Calculated properties

Li₃CuTe₂ (lithium copper telluride) [Ibam] by r2SCAN meta-GGA -> formation energy per atom -0.9 eV per atom
Ba4Sn2Bi5 [P2/m] by r2SCAN+rVV10 (remark: metallic, and in good metals electrons carry most of the heat) -> K/μ 2.10, longitudinal speed of sound 2.84 km/s, shear wave velocity 1.53 km/s, Debye-averaged speed of sound 1.71 km/s, Debye temperature 152 K, theoretical minimum κL 0.29 W m-1 K-1
Cs₂RbAlSb₂ (cesium rubidium aluminum antimonide) [Ibam] by r2SCAN+rVV10 shifted to the HSE06 gap -> long-wavelength limit of the optical refractive index n∞ 2.63, electronic dielectric constant 6.90, n at 589 nm 3.24, zero-frequency electronic birefringence Δn(0) 0.142, optical birefringence at 589 nm 0.431, photon energy at which the direct absorption coefficient reaches 1 μm⁻¹ 1.73 eV
NdRu4B4 [I41/acd] by r2SCAN meta-GGA -> Nd-5d N(EF) per eV per Nd atom 0.47, Ru-4d N(EF) per eV per Ru atom 1.26, B-2p N(EF) per eV per B atom 0.22
intermetallic VFeNi₂ [P4/mmm] by r2SCAN meta-GGA -> EFG Vzz (V) -0.47 ×10²¹ V/m², EFG asymmetry (V) 0.00, magnitude of CQ(V) 0.595 MHz, highest ν_NQR(V) 0.127 MHz, EFG Vzz (Fe) 0.95 ×10²¹ V/m², EFG asymmetry (Fe) 0.00
Nb₃Cr₃C (niobium chromium carbide) [Fd-3m] by r2SCAN meta-GGA -> reflectivity (450 nm) 57 %, reflectivity (550 nm) 62 %, reflectivity (633 nm) 62 %, reflectivity (650 nm) 62 %
KPrCr₂O₈ (potassium praseodymium chromium oxide) [P-3m1] by r2SCAN shifted to the HSE06 gap (remark: 4f levels left out) -> photon energy at which the direct absorption coefficient reaches 1 μm⁻¹ 4.16 eV, theoretical onset–gap separation (E_onset − E_gap) 0.06 eV, photon energy at which the direct absorption coefficient reaches 10 μm⁻¹ 4.21 eV, direct-transition absorption coefficient α(589 nm) 0.00 per μm, ideal solar cell efficiency η (thickness L = 0.5 μm, direct absorption) 0.0 %
Rb₅Rh₂O₆ (rubidium rhodium oxide) [C2/c] by r2SCAN meta-GGA -> Bader partial charge averaged over Rb sites 0.83 e, Bader partial charge averaged over Rh sites 1.16 e, Bader partial charge averaged over O sites -1.08 e